Calculated properties

r2SCAN meta-GGA run on Zr0.25Hf0.75CuSi2 [P4/nmm, tetragonal], chemically disordered alloy finished: mean atomic volume = 15 Å^3/atom